* third intermediate in the aqueous oxidation of the Ga-N bond of GaCl2(H2O)-NH2 (a cluster model of GaN) by Br2, 3 further explicit waters, etchant at 1 mol/L, multistep oxidation; at this point: with the bond whole and a new group other than water on the metal after the oxidant has split: ωB97M-V/SMD//B3LYP-D4 bond order (Wiberg) of the Ga–N linkage to the departing fragment 0.48, IAO charge on the central Ga atom 0.80 e, IAO charge on the leaving N -0.70 e, new-bond Ga–Br Wiberg index 0.91
* wurtzite ZnO(10-10) fluorinated to 11.9 F/nm², C atom (bonded to 3 H and C) of intact adsorbed EtSH, θ = 0.75 nm⁻²: r2SCAN ΔSCF on r2SCAN+rVV10 geometries (remark: not checked against measurements; the surface is metastable, as it has a lower form; a bond of the surface opens) C 1s core-level shift (CLS) with respect to carbon bonded to 3 H and one C in the free ethanethiol molecule 0.52 eV, initial-state part of the C 1s shift (relative to C bonded to 3 H and C in gaseous EtSH) 1.43 eV, final-state (screening) part of the C 1s shift (relative to C bonded to 3 H and C in gaseous EtSH) -0.91 eV
* bare Co(0001), surface Co atom (bonded to 9 Co, and to 2 C of the adsorbate; 0.3 Å above the adsorbate-free surface's top heavy atom) beside the adsorbed product of the step W(CO)5* → W(CO)4* + CO* (earlier: W(CO)6 dissociates at its bond to CO), coverage 1.19 per nm²: PBEsol ΔSCF on r2SCAN+rVV10 geometries (remark: its lab check passed, but had no case like this; the product may have lower forms; about the mean of a spin-split line) E_B(Co 2p3/2) − E_B(substrate Co 2p3/2) 0.33 eV
* amorphous phase of In-Ga-Zn-O with 2:1:1 cation stoichiometry, In atom (neighbours O at 2.06, 2.15, 2.21 and 2.27 Å; H at 2.25 Å; nearest metal In at 3.03 Å; 2.02 Å from the defect) with the most spin in its sphere at an O vacancy holding one H (charge 0; as H on metal; the missing O was bonded to 3 In and 1 Zn; nearest metals In at 2.0 Å, In at 2.1 Å, In at 2.4 Å, Zn at 2.5 Å and Zn at 3.5 Å): HSE06 on r2SCAN geometries (remark: not checked against measurements; a learned potential made the glass; it may ionize in a larger cell; this method's Ga and In couplings were 30 to 70% too small in two measured radicals; the isotropic part lacks core polarization; this form is never the stable one in HSE06) isotropic ¹¹⁵In HFCC 2517 MHz, smallest-magnitude principal value of the ¹¹⁵In hyperfine tensor 2449 MHz, ¹¹⁵In hyperfine coupling tensor principal component (intermediate in magnitude) 2453 MHz, A_max(¹¹⁵In) (hyperfine principal value of largest magnitude) 2647 MHz
* ferroelectric orthorhombic hafnium dioxide, Y_Hf defect, charge +1, spin 1, about C1 symmetry, nucleus: Hf with 7 O at 2.05 to 2.21 Å, 4.2 Å from the atom with the most spin: PBEsol on HSE06 geometries (remark: a lower, rearranged state exists; the defect's images may have set the spin's place; the electron may be partly the host's own) spin density integrated over the atom's Voronoi cell -0.012 electrons
* near-interface C interstitial in the nitrided SiO2/4H-SiC(11-20) stack, 5.3 Å into the amorphous SiO2 from interface 2, bonded to 1 O + 1 Si at charge +2, bonded to 1 O + 2 Si at charge -1, Fermi level at the VBM of 4H-SiC, against graphite: r²SCAN (remark: one site in one model; includes a wider rearrangement of the stack; not checked against measurements) E_form(q = +2) 4.81 eV, E_form(q = +1) 4.47 eV, E_form(q = 0) 4.34 eV, E_form(q = -1) 7.22 eV
* scandium trialuminide (Al3Sc) (Pm-3m), free-standing 0.71 nm thick (111) film, 3 atomic layers thick, top surface covered by an ordered oxygen overlayer at 3.5 atoms nm⁻², T = 300 K, current ∥ [1-21]: RPBE on rescaled r2SCAN geometries (remark: not checked against measurements) σ/σ_bulk (same constant τ) 0.338
* pristine anatase TiO2(101), ordered monolayer of the alcohol C10H5F17O (R-OH → RO* + H*, R = 1H,1H,2H,2H-perfluorodecyl, H* on a surface anion), 2.07 molecules/nm², 2 per cell: r2SCAN+rVV10 on rev-vdW-DF2 geometries (remark: this kind of calculation missed its lab check; such changes were mostly too negative) work function shift relative to the uncoated surface, from the vacuum potential step in the absence of band bending -0.69 eV